Calculations on Rh(111) surface under thermal ALD of Rh with [RhCl(CO)2]2 and Si2H6 supplied in turn (doses: 10 Pa for 2 s then 100 Pa for 10 s, with 5 s purges) with a mean-field microkinetic model on optB88-vdW//rev-vdW-DF2 (worse than guessing on published processes) (remark: this model missed its lab check; the model has no sink for the precursor's carbon, so any that stays limits growth; some by-products' volatility is assumed; unlimited, CVD-like growth from an endless supply of gas) yield a net Rh atom uptake per ALD cycle at 400 °C of 210 atoms/nm².